Computed values

1. intermetallic Ti2RuNiBi2 (space group I-42d): MACE-MPA-0 (machine-learned potential) shear modulus (Hill average) 32.64 GPa, Young's modulus (Hill average) 89.78 GPa, elastic constant C11 182.4 GPa, elastic constant C12 89.10 GPa, elastic constant C13 88.48 GPa, elastic constant C33 182.9 GPa
2. intermetallic Ti2Pd7 (space group C2/m): DFT-LDA (remark: doubtful: it includes the strain energy of another functional's geometry) formation energy -0.33 eV/atom
3. Ti3STe5 (space group P3m1): v2-sregTM theoretical band gap 0.00 eV
4. Mg2Be4Se3Te3 (space group P3m1): PET-OMat-S (machine-learned potential) formation energy -0.64 eV/atom
5. Ca6SO2F6 (space group P-31m): rVV10 elastic constant C33 125.1 GPa, elastic constant C44 52.79 GPa, Poisson's ratio (Hill average) 0.285
6. intermetallic Zr8Rh (space group I4/mmm): rVV10 formation energy -0.12 eV/atom
7. strontium silver silicide (SrAg2Si2) (space group I4/mmm), (001) biaxial strain, ε = -2%: r2SCAN+D3(BJ) density of states within about 0.2 eV of the Fermi level 0.271 states/eV per atom
8. silver titanium tin sulfide (AgTiSnS4) (space group Imma): r²SCAN lattice constant a 7.261 Å, lattice constant b 7.644 Å, lattice constant c 10.76 Å, density 4.480 g/cm³, mean distance to the nearest neighbour 2.483 Å, shortest distance from Ag to its first shell of neighbours 2.488 Å
9. intermetallic Ni3Fe2Co (space group Amm2): GGA-PBEsol magnetic moment 1.42 μB/atom
10. Cd3Zn3Se5Te (space group P3m1), +0.8% biaxial strain in the (0001) plane: GLLB-SC hole mass (harmonic mean over directions) 0.303 m_e
11. Cd2SnGeP4 (space group P1): PET-OMat-S+D3(BJ) (machine-learned potential) shear modulus (Hill average) 28.74 GPa, Young's modulus (Hill average) 74.96 GPa, highest zone-centre vibration of the computed cell 394.0 cm⁻¹, energy relative to the I-4 order 45.64 meV/atom, Poisson's ratio (Hill average) 0.304, longitudinal speed of sound in a polycrystal 4.661 km/s
12. MgZn2SSe2 (space group Cmc21): PET-OMat-S (machine-learned potential) lowest optical phonon at the zone centre (negative if imaginary) 58.44 cm⁻¹
13. manganese aluminum germanide (Mn3Al2Ge) (space group Cmmm): PET-OMat-S (machine-learned potential) formation energy -0.23 eV/atom
14. intermetallic MoPd (space group Pmma): r²SCAN density of states within about 0.2 eV of the Fermi level 0.759 states/eV per atom, mean Fermi velocity 3.861 10⁵ m/s
15. intermetallic NiAu2AgIn2 (space group R3m): PET-OMat-S (machine-learned potential) (remark: without LO-TO splitting) highest zone-center phonon 169 cm-1
16. Cs2SF2Br4 (space group I4/mmm): r²SCAN theoretical smallest direct gap 2.001 eV